Calculated properties

Compound; Case; Theory; Remark; Quadrupole coupling C_Q of ⁶⁷Zn [MHz]; Field-gradient asymmetry η
amorphous InGaZnO4 (a-InGaZnO4); "Zn atom (bonded to 4 O; 3.21 Å from the defect) at an O vacancy holding one H (charge -1; as H on metal; the missing O was bonded to 1 Ga and 2 Zn; nearest metals Ga at 1.7 Å, Zn at 1.9 Å, Zn at 2.1 Å, Ga at 3.2 Å and Ga at 3.6 Å)"; DFT (r2SCAN); "such values missed their lab check; a learned potential made the glass; it may ionize in a larger cell; metals trap two of the electrons, and in HSE06 such forms are almost never as stable as charge +1"; -18.5; 0.77